Calculated properties

formula	symmetry	case	theory	remark	result
Ti2N2O	Cmc2_1, orthorhombic	-	r²SCAN	doubtful	directional harmonic mean hole mass ⟨1/m_h*⟩⁻¹ 2.063 m_e
(100) HfZrCoSi2 surface	I-4m2, tetragonal	5.7 Å thin film	HSE	doubtful	workfunction 3.96 eV
Au3AgBi2In2	Pmmm, orthorhombic	-	HSE	doubtful: the cell and its end members may not have kept one structure	Au3Ag3In2–Au3Bi3In2 mixing energy (Pmmm endmembers as reference) 39.65 meV per atom
(100) Sb4SeTe5 surface	Imm2, orthorhombic	6.5 Å thin film	r²SCAN	-	electronic density of states near the Fermi level (within about 0.2 eV) 0.386 states/eV per atom
(010) Y6CSe5 surface	C2/m, monoclinic	11.9 Å thin film	HSE	-	calculated band-gap energy 0.00 eV
FeCoNi3	I4mm, tetragonal	-	PET-OMat-S (machine-learned potential)	-	B_0 178 GPa
Sc3RuPt2	P4/mmm, tetragonal	-	HSE	-	calculated band-gap energy 0.00 eV
(010) AgGa2Al3 surface	C2/m, monoclinic	13.0 Å thin film	DFT-LDA	-	electronic density of states near the Fermi level (within about 0.2 eV) 0.356 states/eV per atom
AuSn3Te4	R3m	neutral Te vacancy (site 3 of 4), 32-atom cell	GGA-PBEsol	-	electronic density of states near the Fermi level (within about 0.4 eV) 0.333 states/eV per atom
GaAl5As5Sb	P3m1, trigonal	Se substitutional on Sb (SeSb), substituted fraction x = 1/4	rev-vdW-DF2	doubtful: it includes the strain energy of another functional's geometry	substitution energy -0.74 eV
TiRuSi	P-62m, hexagonal	-	HSE	doubtful: it includes the strain energy of another functional's geometry	formation energy from the elements -0.99 eV atom⁻¹
Y2Se2Te	Immm, orthorhombic	-	GGA-PBEsol	-	average volume per atom 30.9 Å^3/atom